## Li3NbS3Te in R3m, +2% biaxial strain in the (0001) plane
PBEsol results
remark: doubtful: two programs disagree under PBEsol
birefringence (extraordinary less ordinary index): 0.095

## K4Li4SeS3 in I4mm
PBEsol results
birefringence (extraordinary less ordinary index): -0.038

## ZrRhBi in F-43m
PBEsol results
birefringence (extraordinary less ordinary index): 0.000

## YPdP in F-43m
EV93 results
birefringence (extraordinary less ordinary index): 0.000

## KNa4CuO2Se in P4/mmm
r2SCAN results
remark: doubtful: two programs disagree under PBEsol
birefringence (extraordinary less ordinary index): 0.023

## InScMo2O8 in P-3m1
r2SCAN results
remark: doubtful: two programs disagree under PBEsol
birefringence (extraordinary less ordinary index): -0.113

## Rb2AgRhF6 in Fm-3m, on the lattice of Cs2AgRhF6
PBEsol results
birefringence (extraordinary less ordinary index): 0.000

## NaAgTiF6 in P312
r2SCAN results
remark: doubtful: two programs disagree under PBEsol
birefringence (extraordinary less ordinary index): -0.096

## La2NbVO8 in I-4m2
PBEsol results
birefringence (extraordinary less ordinary index): 0.203

## Rb6OTe2 in Fm-3m, on the lattice of Cs6OTe2
PBEsol results
birefringence (extraordinary less ordinary index): 0.000

## SrHgO2 in P63/mmc, on the lattice of CaHgO2
PBEsol results
remark: doubtful: two programs disagree under PBEsol
birefringence (extraordinary less ordinary index): 0.254

## AlIn3N4 in P-43m
r2SCAN+D4 results
birefringence (extraordinary less ordinary index): 0.000